Computed values

At the PET-OMat-S (machine-learned potential) level, Be at the P position (BeP) (site 1 of 4) in β-zinc diphosphide (1 in 32) shows a substitution energy of 1.3 eV.
According to r²SCAN, the (100) face of monoclinic Al8Mo2W (C2/m, #12) (13.5 Å film) has a mean distance to the nearest neighbour of 2.617 Å, a distance between the film's outermost nuclei of 12.95 Å and a shortest distance between two atoms of 2.538 Å.
At the r2SCAN+rVV10 level, Pd substituting for Rh in Hf2RuRh (Fm-3m) (1 in 8) shows a substitution energy of 0.6 eV.
According to GGA-PBEsol, the (010) face of orthorhombic barium zinc oxide (BaZnO2) (Pna21, #33) (7.3 Å film) has a computed smallest direct gap of 2.186 eV.
According to HSE06+D3, a 2D form of rhombohedral cadmium dibromide (CdBr2) (R-3m, #166) (4 layers) has a mean electron effective mass of 0.29 m_e.
According to mBEEF, S at the O position (SO) in rutile-type iridium(IV) oxide (1 in 16) has a density of states within about 0.4 eV of the Fermi level of 0.461 states/eV per atom.
According to r²SCAN, tetragonal NbZn3Zr4 (P4/mmm, #123) has an elastic constant C33 of 135.7 GPa, an elastic constant C44 of 63.75 GPa and a Poisson's ratio (Hill average) of 0.348.
According to PET-OMat-S (machine-learned potential), the (100) surface of Ba2HgAsBi (Cmc21) (7.2 Å film) has a surface energy of 0.4 J/m2.
According to WC, the (001) face of tetragonal NSc2Sn2Ti2 (I4/mmm, #139) (7.4 Å film) has a computed band gap of 0.0 eV.
According to GGA-PBEsol, RbKMgSnTe4 (I222) (remark: doubtful) has a mean electronic relative permittivity of 7.328 and a long-wavelength refractive index (mean over directions) of 2.707.
At the HSE level, O at the B position (OB) in hexagonal BCo3FeY (P6/mmm, #191) (1 in 6) shows a density of states within about 0.4 eV of the Fermi level of 0.234 states/eV per atom, a spin polarisation near the Fermi level of 10.91 %, a net spin moment of the cell of 39.01 μB and a largest spin moment on one atom of 3.174 μB.
At the PET-OMAD-S (machine-learned potential) level, monoclinic Cs3La3S5Te (Cm, #8) shows a volume of 33 Å³/atom.
At the r2SCAN+D3(BJ) level, a sheet of CuP2BiSe6 (R-3) (1 layer) shows a mean electron effective mass of 0.18 m_e.
At the GGA-PBEsol level, the (001) face of tetragonal chromous bromide (CrBr2) (P42/mnm, #136) (3.7 Å film) shows a net magnetic moment of 1.3 μB/atom.
According to DFT-LDA, the (10-10) face of rhombohedral HfMgSc2 (R-3m, #166) (3.7 Å film) (remark: doubtful: a label or description may not fit the structure that was computed) has a density of states within about 0.2 eV of the Fermi level of 1.747 states/eV per atom.
At the HSE12s level, Bi at the Se position (BiSe) (site 3 of 6) in monoclinic MoNbSe6W (Cm, #8) (1 in 18) shows a density of states within about 0.4 eV of the Fermi level of 0.275 states/eV per atom.